DFT results

We ran DFT-HSE06 on a neutral Zn antisite on the Cu site (Zn_Cu) (site 3 of 3) in Zn4Cu3Ag (space group P4/mmm) (32-atom cell, from the pure elements) (remark: doubtful: it includes the strain energy of another functional's geometry) and found that its defect formation energy is 0.32 eV. When Cu3Pt4 (space group I4/mmm) is calculated with MEAM (force field) (remark: without LO-TO splitting), the top optical phonon is 201 cm-1. We ran HISS on the (110) CuCa3N2O surface (space group P4/mmm) (9.8 Å film) and found that its density of states within about 0.2 eV of the Fermi level is 0.348 states/eV per atom. We ran LC-ωPBE on a N substitutional on O (N_O) (site 4 of 4) in Nb2BiCsO7 (space group Pmc21) (1 in 28) and found that its calculated gap between filled and empty levels is 7.346 eV, its net spin moment of the cell is 1 μB and its largest spin moment on one atom is 0.562 μB. When the (10-10) Au3Co2Ti3 surface (space group P-62m) (11.8 Å film) is calculated with DFT-PBEsol, the surface energy is 2.55 J/m2. When a 2D form of WTaO4 (space group Cm) (1 layer) is calculated with v2-sregTM, the work function is 7.25 eV. When PdCo3La8 (space group R-3m) is calculated with MACE-MPA-0 (machine-learned potential), the volume is 30.7 Å³/atom. We ran HLE16 on the (110) surface of Al2PAs (space group I-42d) (5.9 Å film) and found that its electron affinity is 5.63 eV.